Compound	Space group	System	Functional	Remark	E_form [eV]
Hf3Zr3IrSb2	P31m	point defect Zr_{Hf} (q = 0), 27-atom supercell, referenced to the pure elements	DFT-PBEsol	-	-0.05
Sr2ZrTiO6	C2/m	point defect Ti_{Zr} (q = 0), 40-atom supercell, referenced to the pure elements	DFT-PBEsol	-	0.75
YGaGe	P3m1	point defect V_{Ge} (q = 0), 24-atom supercell, referenced to the pure elements	PET-OMat-S (machine-learned potential)	-	0.40
AgAlSiTe4	I-4	point defect Al_{Si} (q = 0), 35-atom supercell, referenced to the pure elements	WC	doubtful: it includes the strain energy of another functional's geometry	-0.43
Sr2In2Al	C2/m	point defect Al_{i} (q = 0), 30-atom supercell, referenced to the pure elements	DFT-PBEsol	-	0.83
Ni2CuAl4	R3m	point defect V_{Al} (q = 0) (site 1 of 4), 28-atom supercell, referenced to the pure elements	DFT-PBEsol	-	1.72
In2Ga2PSb3	Amm2	point defect Sb_{P} (q = 0), 32-atom supercell, referenced to the pure elements	DFT-r2SCAN	-	-0.03
Pd2AgSn	P4/mmm	point defect Ag_{i} (q = 0), 32-atom supercell, referenced to the pure elements	DFT-PBEsol	doubtful: a label or description may not fit the structure that was computed	3.53
FeNi6Ge	P4/mmm	point defect V_{Ge} (q = 0), 32-atom supercell, referenced to the pure elements	DFT-PBEsol	-	2.85
Hf3TaRu4	P4/mmm	point defect V_{Ta} (q = 0), 32-atom supercell, referenced to the pure elements	DFT-HSE06	doubtful: it includes the strain energy of another functional's geometry	1.56
SrLa2RuO6	R-3	point defect V_{La} (q = 0), 30-atom supercell, referenced to the pure elements	DFT-HSE06	-	7.72
SnGeSi4	I-4m2	point defect V_{Si} (q = 0) (next to 2 Ge and 2 Si), 30-atom supercell, referenced to the pure elements	r2SCAN+SOC	-	3.47
Sr2Pt4Zn3Al	P-4m2	point defect Zn_{Pt} (q = 0) (site 1 of 3), 40-atom supercell, referenced to the pure elements	AM05	doubtful: it includes the strain energy of another functional's geometry	1.14
Ra2FeTaO6	Fm-3m	neutral Fe vacancy, 40-atom cell, from the pure elements	MS1	not the ground state; doubtful: it includes the strain energy of another functional's geometry	7.12
MgZn6O7	Cm	point defect V_{Zn} (q = 0) (site 4 of 6), 28-atom supercell, referenced to the pure elements	DFT-r2SCAN	-	6.11
Ag5InF8	C2/m	point defect V_{F} (q = 0) (site 1 of 3), 28-atom supercell, referenced to the pure elements	r2SCAN+rVV10+SOC	doubtful: it includes the strain energy of another functional's geometry	3.96
AuNbS3	Cmcm	neutral S interstitial, 30-atom cell, from the pure elements	DFT-r2SCAN	-	2.25
MoNi9Ga2	P4/mmm	point defect V_{Mo} (q = 0), 48-atom supercell, referenced to the pure elements	PET-OMat-S (machine-learned potential)	-	1.62
AcHgO6I	P312	point defect Hg_{i} (q = 0), 27-atom supercell, referenced to the pure elements	DFT-r2SCAN	-	2.27
CaAu4Ag2	I4/mmm	point defect Ag_{i} (q = 0), 28-atom supercell, referenced to the pure elements	DFT-r2SCAN	-	2.37
half-Heusler GdNiBi	-	point defect Ni_{i} (q = 0), 24-atom supercell, referenced to the pure elements	SOGGA	doubtful: it includes the strain energy of another functional's geometry	1.16
Ru2NiCuAl2	P4mm	neutral Ni-on-Cu antisite, 24-atom cell, from the pure elements	mBEEF	doubtful: it includes the strain energy of another functional's geometry	-0.15
Hf3CN2	P4/mmm	point defect V_{N} (q = 0) (site 1 of 3), 48-atom supercell, referenced to the pure elements	r2SCAN+SOC	doubtful: it includes the strain energy of another functional's geometry	3.77
AgCu2SnSe4	I-42m	point defect V_{Se} (q = 0), 32-atom supercell, referenced to the pure elements	DFT-PBEsol	-	1.58
potassium tribromide (KBr3)	R-3m	point defect V_{Br} (q = 0) (4-fold site), supercell size: 32 atoms, chemical potential limit: Br-rich	TM	doubtful: it includes the strain energy of another functional's geometry	1.38
Ta3Ge2	P4/mbm	point defect V_{Ge} (q = 0), supercell size: 30 atoms, chemical potential limit: Ge-rich	DFT-HSE06	doubtful: it includes the strain energy of another functional's geometry	1.36
CoPt2Al4	R-3m	point defect Al_{Pt} (q = 0), 28-atom supercell, referenced to the pure elements	r2SCAN+rVV10	-	3.62
SrCu4As2	P4_2/mnm	point defect V_{Sr} (q = 0), 28-atom supercell, referenced to the pure elements	DFT-r2SCAN	-	3.43
Cd6SnO8	Fm-3m	point defect Sn_{i} (q = 0), 30-atom supercell, referenced to the pure elements	N12	-	1.35
CaCu2In	Pmma	point defect V_{Ca} (q = 0), 32-atom supercell, referenced to the pure elements	DFT-HSE06	doubtful: it includes the strain energy of another functional's geometry	2.05
KCuSe	P6_3/mmc	point defect Cu_{Se} (q = 0), 24-atom supercell, referenced to the pure elements	AM05	doubtful: it includes the strain energy of another functional's geometry	4.24
Ga7P3As3Sb	Cm	neutral P-on-As antisite (site 2 of 3), 42-atom cell, from the pure elements	DFT-HSE06	doubtful: it includes the strain energy of another functional's geometry	-0.09